DFT results

Formula & Space group & Method & Shear elastic modulus [GPa] & Elastic modulus [GPa] & Poisson ratio & Calculated density [g/cm³] & Bulk modulus (K) [GPa] & Universal elastic anisotropy index \\
\hline
double perovskite Ca$_{2}$ScTaO$_{6}$ & - & DFT-r2SCAN & 98.1 & 247 & 0.26 & 5.48 & 169 & 0.05 \\
monoclinic Zn$_3$Rh$_2$La$_2$ & C2/m, monoclinic & DFT-r2SCAN & 29.1 & 78.8 & 0.35 & 8.01 & 88.2 & 1.8 \\
monoclinic Zn$_2$Ni$_4$Y$_2$La & C2/m, monoclinic & DFT-r2SCAN & 31.6 & 85.4 & 0.35 & 6.96 & 93.9 & 0.61 \\
hexagonal BaC$_8$ & P6/mmm, hexagonal & DFT-r2SCAN & 87.7 & 218 & 0.24 & 3.44 & 95.6 & 24 \\
tetragonal Ta$_5$B$_2$P & I4/mcm, tetragonal & DFT-r2SCAN & 184 & 450 & 0.22 & 14.6 & 267 & 0.04 \\
Ba8PN2 & C2/m & r²SCAN+rVV10 & 2.8 & 7.6 & 0.33 & 3.35 & 7.5 & 1.6 \\
monoclinic MgLa$_3$Ca & C2/m, monoclinic & DFT-r2SCAN & 13.2 & 33.2 & 0.26 & 4.45 & 22.5 & 1.4 \\
orthorhombic Pt$_4$Mg$_4$La$_3$ & Immm, orthorhombic & DFT-r2SCAN & 23.0 & 62.8 & 0.36 & 8.68 & 75.0 & 0.84 \\